Calculated properties

[ωB97X-D3(BJ)] gas-phase reaction Ru(chd)(CO)2 + Si(OH)(CH3)(OSiH3)2 → RuH(OSi(CH3)(OSiH3)2)(chd)(CO)2, second reactant: a molecular model of a silanol beside a methyl; surface modeled: a low-k organosilicate; chd: 1,3-cyclohexadiene (remark: the new group bends back onto the metal, which a surface may not allow): Hirshfeld charge on Ru in the product = 0.32 e
[ωB97X-D3(BJ)] formation of RuO3(NH2NH)(OH) from RuO4 and N2H4 via gas-phase addition (remark: a species has a lower, rearranged form): Hirshfeld charge on Ru in the product = 0.89 e
[ωB97X-D3(BJ)] bimolecular oxidative-addition reaction between Ru(C6H6)(g) and Si2H6(g) producing Ru(C6H6)(SiH3)2(g) (remark: a species has a lower, rearranged form; the bond is only partly broken in the product; a species is a high-lying triplet, not what would really form): Hirshfeld charge on Ru in the product = 0.17 e
[ωB97X-D3(BJ)] gas-phase oxidative addition Ru(CH3)Cp(CO) + SiH4 → RuH(SiH3)(CH3)Cp(CO) (remark: the bond is only partly broken in the product): Hirshfeld charge on Ru in the product = 0.31 e